DFT results

Within DFT-PBEsol, a substitutional iron impurity (Fe_Ru) in hcp Ru in P6_3/mmc (substitution level 1/36) is found to have a DOS near E_F (about ±0.4 eV) of 0.787 states/eV per atom, a spin polarisation of the electronic states near the Fermi level of 0.19 %, a total spin magnetic moment of the cell of 0.886 Bohr magnetons and a highest spin magnetic moment among all atomic sites of 1.185 Bohr magnetons.